DFT results

## monolayer α-In2Se3 (tetrahedral side up) sliding over monolayer α-In2Se3 (tetrahedral side down) from the AbBcA BaCcB to the AbBcA CbAaC configuration, stacking listed bottom to top, anions in uppercase
optB86b-vdW results
remark: not checked against measurements; a layer's own planes slip at some shifts, so it may keep its form only by symmetry; sensitive to the choice of valence shells
line energy of a shear domain wall in the Frenkel-Kontorova model: 0.685 eV/nm
FK-model line energy of a tensile stacking boundary: 1.246 eV/nm
tensile domain wall width (Frenkel-Kontorova model): 5.81 nm

## sliding vdW homobilayer of InSe (0° twist, initial stacking AbbA BccB, final stacking AbbA CaaC), -1% in-plane biaxial strain, sites labeled bottom to top, uppercase for anions and lowercase for cations
optB86b-vdW results
remark: not checked against measurements; sensitive to the choice of valence shells
line energy of a shear domain wall in the Frenkel-Kontorova model: 0.629 eV/nm
FK-model line energy of a tensile stacking boundary: 1.058 eV/nm
tensile domain wall width (Frenkel-Kontorova model): 5.83 nm